DFT results

| Crystal | Symmetry | Case | Functional | Remark | Result |
|---|---|---|---|---|---|
| alpha-quartz SiO2 | P3221 | S replacing O paired with H in an interstitial position, charge 0, spin 1/2, about C1 symmetry, nucleus: S with 2 Si at 2.08 to 2.09 Å and 1 H at 2.21 Å, part of the defect, 2.21 Å from the atom with the most spin | HSE | this charge is never the stable one | integrated spin magnetization in the atom's Voronoi volume 0.153 electrons; s-orbital spin population in the atom's PAW sphere 0.007 electrons; PAW-sphere p spin population of the atom 0.093 electrons; N_d↑ − N_d↓ in the atom's PAW sphere 0.004 electrons |
| ordered Hf0.5Zr0.5O2 | Pc | F replacing O paired with Y replacing Zr, polar orthorhombic phase, Hf and Zr in alternate (001) planes, charge -1, spin 1/2, on the O site with 1 Hf and 2 Zr at a mean 2.11 Å, about C1 symmetry, nucleus: Hf with 7 O at 2.05 to 2.25 Å, 3.24 Å from the atom with the most spin | DD-PBE0 on HSE06 geometries | this charge is never the stable one | integrated spin magnetization in the atom's Voronoi volume 0.069 electrons |
| GaAs | - | Zn replacing Ga paired with an As vacancy, charge -1, spin 1/2, about Cs symmetry, nucleus: Ga with 4 As at 2.45 to 2.46 Å, 4.14 Å from the atom with the most spin, mean of 2 alike | r²SCAN on HSE06 geometries | this charge is never the stable one | integrated spin magnetization in the atom's Voronoi volume 0.027 electrons |
| rutile SnO2 | P42/mnm | Au on Sn's site, charge 0, spin 1/2, about C2h symmetry, nucleus: Au with 6 O at 2.01 to 2.20 Å, part of the defect and with the most spin | HSE | - | integrated spin magnetization in the atom's Voronoi volume 0.417 electrons; s-orbital spin population in the atom's PAW sphere -0.004 electrons; PAW-sphere p spin population of the atom -0.011 electrons; N_d↑ − N_d↓ in the atom's PAW sphere 0.422 electrons |
| 4H-SiC | - | Pt replacing Si, 4H polytype, charge -2, spin 1, on the hexagonal site of Si, about C3v symmetry, nucleus: C with 4 Si at 1.87 to 1.91 Å, 4.8 Å from the atom with the most spin, mean of 3 alike | r²SCAN on HSE06 geometries | the ground state is unsure | integrated spin magnetization in the atom's Voronoi volume 0.008 electrons |
| monoclinic ZrO2 | P21/c | F replacing O paired with N replacing O, charge +1, spin 1/2, on the O site with 3 Zr at a mean 2.09 Å and the O site with 3 Zr at a mean 2.09 Å, about C1 symmetry, nucleus: O with 3 Zr at 2.04 to 2.18 Å, 2.73 Å from the atom with the most spin | r²SCAN on HSE06 geometries | this charge is never the stable one | integrated spin magnetization in the atom's Voronoi volume 0.042 electrons |
| InP | - | Se replacing P paired with an In vacancy, charge -1, spin 1/2, about Cs symmetry, nucleus: In with 4 P at 2.54 to 2.57 Å, 2.55 Å from the atom with the most spin, mean of 2 alike | r²SCAN on HSE06 geometries | - | integrated spin magnetization in the atom's Voronoi volume 0.002 electrons |
| m-HfO2 | - | Mg replacing Hf paired with Sn replacing Hf, charge -1, spin 1/2, about C1 symmetry, nucleus: Hf with 7 O at 2.03 to 2.21 Å, 2.17 Å from the atom with the most spin | DD-PBE0 on HSE06 geometries | this charge is never the stable one | integrated spin magnetization in the atom's Voronoi volume -0.012 electrons |